DFT results

splitting of SiHOH* into co-products OH* and SiH* on the (321) face of molybdenum
functional: rev-vdW-DF2
remark: further bonds break past the saddle
length of the breaking O-Si bond in the transition state: 2.32 angstrom
magnitude of the TS imaginary frequency with the slab atoms held fixed: 205 cm-1
net atomic Bader charges summed over the adsorbate in the transition state: -0.81 e
ZPE(TS) − ZPE(reactant state): -0.03 eV

hydroxylated monoclinic HfO2(-111) surface (2.3 terminal OH/nm², 2.3 bridging OH/nm²), Si atom (bonded to 3 Cl and Si) of intact adsorbed Si2Cl6, surface coverage 0.76 nm⁻²
functional: PBEsol ΔSCF on r2SCAN+rVV10 geometries
remark: its lab check passed, but had no case like this; partly dissociated, with a bond stretched by over 18%; at best metastable, as a reacted form is lower
Si 2p3/2 BE (vs. E_vac of the adsorbate-free surface, one-point calibration to experiment): 106.98 eV

product-side complex on the gas-phase ligand-exchange pathway from RhCl3 + Zn(C2H5)2 to Rh(C2H5)Cl2 + Zn(C2H5)Cl, spin singlet
functional: r2SCAN-D4//ωB97X-D3(BJ)
remark: not checked against measurements; a ground state's spin is unsure
relative enthalpy at 298 K (vs. separated reactants): -340.9 kJ/mol

transition state in the aqueous cleavage of the Si-Si bond of Si(OH)3-SiH3 (a cluster model of silicon) by water, no further explicit waters, etchant at 1 mol/L, direct path with no adduct; at this point: Si-O forms, Si-Si breaks and H transfer
functional: ωB97M-V/SMD//B3LYP-D4
Wiberg bond index (WBI) for the Si-Si bond to the departing group: 0.28
IAO net charge q(Si) of the central atom: 1.87 e
IAO atomic charge on the departing Si atom: -0.20 e
WBI of the forming Si–O bond: 0.48

gas-phase dissociative ionization e⁻ + ZrCl3(dmp) → ZrCl2(dmp)⁺ + Cl + 2 e⁻, dmp: 3-dimethylaminopropyl
functional: r2SCAN-D4//ωB97X-D3(BJ)
remark: not checked against measurements
thermochemical reaction threshold ΔE(0 K): 10.50 eV

splitting of surface-bound PH2 into surface-bound PH and one hydrogen adatom on the (001) face of beta-Mo2N terminated by molybdenum and nitrogen
functional: RPBE//rev-vdW-DF2
remark: the saddle is mainly another motion than the bond's breaking
forward activation barrier from the adsorbed reactant: 0.10 eV

bare Si(100), with buckled dimers (p(2×2)), C atom (bonded to H and 2 C, and to Si of the surface; one of 2 alike) of intact adsorbed thiophene, coverage 0.85 per nm²
functional: r2SCAN ΔSCF on r2SCAN+rVV10 geometries
remark: not checked against measurements
core-level C 1s binding-energy shift (relative to C bonded to H and 2 C in gaseous thiophene): -1.24 eV
initial-state part of the C 1s shift (relative to C bonded to H and 2 C in gaseous thiophene): 1.28 eV
final-state (screening) part of the C 1s shift (relative to C bonded to H and 2 C in gaseous thiophene): -2.52 eV

the gas-phase dissociative electron attachment e⁻ + SnH2Et2 → SnHEt2 + H⁻
functional: CCSD(T)//ωB97X-D3(BJ)
remark: not checked against measurements
thermochemical reaction threshold ΔE(0 K): 2.51 eV

solid Cu(C7H12NS2)2 (C7H12NS2 has SMILES S=C([S-])N1CCCCCC1), P21/c molecular crystal with 2 formula units in the primitive unit cell
functional: rev-vdW-DF2
density ρ: 1.636 g/cc
length of the crystallographic unique axis: 8.758 angstrom

monoclinic zirconium oxide, complex formed by an O vacancy and interstitial H, charge -2, spin 1/2, on the O site with 4 Zr at a mean 2.21 Å, about C1 symmetry, nucleus: Zr with 1 H at 2.07 Å and 6 O at 2.07 to 2.31 Å, 3.27 Å from the atom with the most spin
functional: HSE06 hybrid DFT
spin density integrated over the atom's Voronoi cell: 0.096 electrons
s contribution to the site's PAW-sphere spin magnetisation: 0.006 electrons
net p-electron spin within the atom's projector augmented-wave sphere: 0.001 electrons
d-orbital spin population in the atom's PAW sphere: 0.054 electrons

a proton bound to O at the head-to-tail 90° domain wall on (101) in tetragonal PbTiO3, charge +1, defect at (0.5, 0.5, 0) of the non-polar parent's cell, one defect per 89 Å² of wall
functional: r2SCAN+rVV10
shortest H bond length at the most stable site at the domain wall: 0.97 angstrom
Bader charge on H at the lowest-energy domain-wall site: 0.54 e
smallest H bond length, lower-energy domain: 0.97 angstrom
Bader partial charge of the hydrogen atom in its preferred domain: 0.54 e

clean Ir(111) surface, C atom (bonded to 3 F and C) of intact adsorbed CF3COOH, surface coverage 0.98 nm⁻²
functional: r2SCAN on r2SCAN+rVV10 geometries
Bader charge on C in the ground state: 1.87 e
q_Bader(C) with the core hole (hole charge included): 0.90 e
change in adsorbate Bader electron population from the ground state to the core-hole state (overestimates electron transfer): 0.57

clean Ru(0001) surface, reaction butanal → C4H7O* + H* (by C-H scission), 1.01 nm² surface unit cell
functional: r2SCAN+rVV10
remark: not checked against measurements
ΔE, separated reactants → adsorbed products, annealed surface: -2.26 eV

Cl occupying Ru sites at a symmetric tilt boundary in CsCl-type RuAl (Σ = 5, boundary plane (210), tilt axis [001]), solute coverage 2.51 atoms/nm²
functional: LAK + Landauer transport
remark: the same calculation in r2SCAN missed its lab check on pure metals' clean boundaries; the solute changed the boundary's structure; may not be converged
ΔγGB (specific resistance change from the clean GB): -0.040 fΩ m²
specific resistance: 1.91 fΩ m²
mean electron reflection probability: 71.8 %
Landauer conductance per unit area: 0.3753 ×10¹⁵ S/m²

HCOO* → CO2* + H* on Cu(111)
functional: optB88-vdW//rev-vdW-DF2
remark: not checked against measurements
reaction energy relative to isolated adsorbed species, without coadsorbate interactions: 0.30 eV

GaAs (gallium monoarsenide), Ga vacancy, charge 0, spin 3/2, about C3v symmetry, nucleus: Ga with 4 As at 2.45 to 2.47 Å, 4.63 Å from the atom with the most spin, mean of 6 alike
functional: DD-PBE0 on HSE06 geometries
remark: the isotropic part lacks core polarization
⁶⁹Ga isotropic hyperfine coupling: -6.40 MHz
⁶⁹Ga anisotropic hyperfine parameter b (A∥ = a + 2b): 2.42 MHz

a-InGaZnO (In:Ga:Zn = 3:1:2), O atom (bonded to 3 In at 2.04 to 2.16 Å), melt-quench model no. 4, without defects
functional: HSE06 on r2SCAN geometries
remark: such values missed their lab check; a learned potential made the glass
¹⁷O quadrupole coupling C_Q (eQV_zz/h): 5.32 MHz

the reaction RhCl(PF3)2* → RhCl(PF3)* + PF3* on Rh(111) precovered with 10.2 Si per nm², 1.57 nm² cell
functional: harmonic transition-state theory on r2SCAN+rVV10//rev-vdW-DF2
remark: the same calculation in rev-vdW-DF2 missed its lab check on clean surfaces' barriers; the surface itself rearranges; only an estimate, as no saddle converged; the slab's lower magnetic state isn't used; may be too fast, as any rise to the separated fragments isn't counted
common logarithm of the reaction probability per molecule striking the surface from the gas at 300 °C: 0.0

otherwise H-covered Ge(110), reaction H2O(g) → OH* + H* (dissociative adsorption) at two bonded surface atoms (bare Ge and bare Ge), 1.36 nm² cell
functional: transition-state theory on HSE06-D3(BJ)//r2SCAN+rVV10
remark: r2SCAN+rVV10 missed its lab check on barriers
log10 of the reaction rate per free site in s⁻¹ from the gas at 1 Torr and 300 °C: -2.3
log10 of the reaction rate per free site in s⁻¹ from the gas at 1 Torr and 400 °C: -1.6
log10 of the reaction rate per free site in s⁻¹ from the gas at 1 Torr and 500 °C: -1.1
base-10 logarithm of the rate constant (s⁻¹) at 300 °C, with the adsorbed state as the initial state: 3.1
base-10 logarithm of the rate constant (s⁻¹) at 400 °C, with the adsorbed state as the initial state: 4.5
base-10 logarithm of the rate constant (s⁻¹) at 500 °C, with the adsorbed state as the initial state: 5.5

CO2 adsorbed on amorphous Al2O3 with 7.2 OH per nm², coverage 0.90 per nm², intact
functional: r2SCAN+rVV10
remark: one small patch, and a learned potential made the glass; the surface is metastable, as it has a lower form; at best metastable, as a reacted form is lower in r2SCAN+rVV10
shortest hydrogen bond donated by surface O-H groups, H···O distance: 2.15 angstrom
largest change in C–O bond distance upon adsorption: 0.001 angstrom

GdAlO3 (4H), fully relaxed, space group P31c
functional: r2SCAN+rVV10
remark: not checked against measurements; the 4H hexagonal cell's phonons weren't tested
smallest unit cell dimension: 5.281 angstrom
intermediate unit-cell length: 5.281 angstrom
largest unit cell length: 8.864 angstrom
volume per formula unit: 53.53 Å³
maximum displacement d_max from ideal sites: 0.53 angstrom

4H-SiC (P63mc), Ir on Si's site, on the hexagonal site of Si, net spin 0 μB at charge +1 and 1 μB at charge 0
functional: HSE06 hybrid DFT
remark: such values missed their lab check
structural relaxation energy of the q = +1 state from the atomic positions of the q = 0 state: 0.30 eV
Huang–Rhys factor in charge state +1, starting from the geometry of charge state 0: 4.3
effective phonon energy at charge +1, +1/0 configuration coordinate: 60 meV
structural relaxation energy of the q = 0 state from the atomic positions of the q = +1 state: 0.30 eV
Huang–Rhys factor in charge state 0, starting from the geometry of charge state +1: 4.3
effective phonon energy at charge 0, +1/0 configuration coordinate: 61 meV

reaction Ta(N(CH3)2)2(NH2)* + H* → Ta(N(CH3)2)(NH2)* + HN(CH3)2* on N-terminated ε-TaN(10-11)
functional: harmonic transition-state theory on RPBE//rev-vdW-DF2
remark: the saddle is only one stage's, and another may be higher; DFT didn't follow the whole path
log10 of the forward reaction rate per site in s⁻¹ at unit coverages and 200 °C: -9.8
log10 of the forward reaction rate per site in s⁻¹ at unit coverages and 300 °C: -5.7
log10 of the forward reaction rate per site in s⁻¹ at unit coverages and 400 °C: -2.8
log10 of the reverse rate constant in s⁻¹ at 300 °C, per site at unit coverages: 0.0

aqueous cleavage of the Sn-O bond of Sn(CH3)(OH)2-OSn(OH)2CH3 (a cluster model of a tin-oxo resist) by water, hydrolysis pathway, in pure water, 3 extra water molecules treated explicitly
functional: PBE0-D3(BJ)/SMD//B3LYP-D4
remark: this method missed its lab check; the change with temperature is unreliable; the metal has fewer neighbors than in many solids, so may react far more easily than its film; the metal may hold too few waters; ωB97M-V's barriers on metals are below measured ones; forms with a further bridge, which can be much lower, were left out
common logarithm of the transition-state theory (TST) rate per bond per second in pure water at 80 °C: 8.8
common logarithm of the transition-state theory (TST) rate per bond per second in pure water at 160 °C: 7.9